First-principles data

1. Ge2 Pt2 Zn1 (P-3m1): HISS theoretical electronic band gap 0.00 eV
2. Al3 As1 In1 P3 (C2), neutral vacant aluminum site (Va_Al) (next to 1 As and 3 P), 48-atom simulation cell, with respect to the elemental phases: HSE06 hybrid DFT (remark: doubtful: it includes the strain energy of another functional's geometry) E_form 3.97 eV
3. Br2 I1 Zr1 (Cmcm): r²SCAN-L N(E) within ~0.4 eV of EF 0.616 states/eV per atom
4. TaNb2Ru5 (Pbam), (100) surface, 5.4 Å film: r²SCAN+SOC E_vac − EF 4.17 eV
5. N3 Sc2 Y1 (P-3m1), hafnium on the scandium site (Hf_Sc), substitution level 1/8: SevenNet-0 (machine-learned potential) substitution energy E_sub -0.27 eV
6. Lu2 Mg3 N3 O3 Sc1 (C2/m): r²SCAN+rVV10 (remark: doubtful: it includes the strain energy of another functional's geometry) formation energy referenced to the P4/mmm phases of MgScNO and MgLuNO 7.745 meV per atom
7. FeCoPd2 (I4/mmm), (100) surface, 3.7 Å film: GGA-PBEsol surface energy σ 2.11 J/m2
8. γ′-Ni3Al (Pm-3m): r2SCAN meta-GGA unit-cell edge length a 3.526 angstrom; vs experimental value: a = 3.589 Å (L1_2, 298 K)
9. Co6 Fe5 Ge1 (Immm), neutral vacant cobalt site (Va_Co) (next to 7 Fe and 1 Ge), 24-atom simulation cell, with respect to the elemental phases: GGA-PBEsol E_form 1.32 eV
10. InGa2Al2N5 (Imm2), neutral Ga vacancy, 30-atom cell: HSE06 hybrid DFT mean radial displacement of the defect's first coordination shell (positive outward) 0.206 angstrom, largest host-atom relaxation distance 0.249 angstrom
11. C2 Ta3 Zn1 (P63/mmc), boron on the carbon site (B_C), substitution level 1/16: r²SCAN+SOC substitution energy E_sub 0.10 eV
12. As2 C2 Nb3 Ti1 (P3m1), silver on the titanium site (Ag_Ti), substitution level 1/4: PET-OMat-S (machine-learned potential) substitution energy E_sub 4.74 eV